Experiment gives SrO2 (I4/mmm) a formation enthalpy of -153.6 kcal/mol (298 K). Calculations on strontium peroxide in Pa-3 with HSE06 yield an enthalpy of formation of -1.90 eV/atom.